[RPBE at r²SCAN's lattice] HfSiO4 (space group I41/amd), defect pair of a N-for-O substitution and a P-for-Si substitution (N(O)–P(Si)), charge 0, Cs symmetry: length of the defect's N-P bond = 1.559 angstrom